Simulation summary

harmonic transition-state theory on RPBE//rev-vdW-DF2 predicts that Pt(CH3)2(CO)2* → Pt(CH2)(CH3)(CO)2* + H* on Si-terminated PtSi(011) (b < a < c) with 5.7 I nm⁻² preadsorbed (slab cell with a surface area of 1.58 nm²) (remark: the surface itself rearranges; may be too fast, as any rise to the separated fragments isn't counted; the reactant is unbound in this method, so this means little) has a log10 k_fwd (s⁻¹) at 200 °C of -25.2, a log10 k_fwd (s⁻¹) at 300 °C of -18.7 and a log10 k_fwd (s⁻¹) at 400 °C of -14.1.

harmonic transition-state theory on r2SCAN+rVV10//rev-vdW-DF2 gives the reaction Ir(MeCp)(cod)* → Ir(cyclo[C(CH2)CHCHCHCH])(cod)* + H* on Ir(100) (cod: 1,5-cyclooctadiene) (remark: the same calculation in rev-vdW-DF2 missed its lab check on barriers) a log10 k_fwd (s⁻¹) at 200 °C of 8.0, a log10 k_fwd (s⁻¹) at 300 °C of 8.9, a log10 k_fwd (s⁻¹) at 400 °C of 9.5 and a log10 γ at 300 °C, γ = reaction probability per gas-surface collision of 0.0.